Calculated properties

Task: estimate the r2SCAN result for tetragonal Al8Si [I4/mmm].
Answer: unscreened intraband plasma energy 10.84 eV, lowest bulk plasmon energy 16.56 eV, plasmonic quality factor −ε1/ε2 at 633 nm 1.4, fraction of incident sunlight absorbed by an opaque specimen 10 %, daylight transmission at 10 nm thickness 6 % and spectral extent of optical hyperbolicity 0.00 eV

Q: What does r2SCAN+rVV10 give for SrCuTaS4 [P21/m]?
A: The compression modulus is 24 GPa.